formula  case  theory  remark  mean static electronic polarizability [Å³]
gaseous AlMe2(NEt2)  name: (diethylamido)dimethylaluminium  ωB97M-V without VV10//ωB97X-D3(BJ)  not checked against measurements  16.6